First-principles data

crystal; symmetry; functional; largest local d moment surviving at long times in the paramagnet [Bohr magnetons]; instantaneous d-shell moment (maximum over sites) [Bohr magnetons]; quasiparticle mass enhancement
hexagonal GaNi4As3; P-6m2; PBEsol+DMFT; 0.049; 1.007; 1.210